First-principles data

crystal	case	functional	remark	γ_surf (mean of both faces, relative to the crystal and free NH3 at 0 K) [J/m^2]	ΔE vs. bulk m-phase (P21/c) and free NH3 at 0 K [meV per cation]	E_ads per NH3 on the clean slab (negative if exothermic) [eV]	ΔE above the lowest-energy configuration found for the same film [meV per cation]
a free-standing (110) film of 6 cation layers cut from tetragonal (P42/nmc) ZrO2	indexed on a 3.6 × 3.6 × 5.2 Å cell, with 1 NH3 taken up on each face per 26 Å² cell	r²SCAN+rVV10	not checked against measurements; it may have no barrier to the lower form; only metastable	1.40	445.3	-1.222	115